Simulation summary

Task: estimate the WC result for AuAg₅Pd₃Mn₂ [Cm].
Answer: magnetic moment per atom 0.8 μB/atom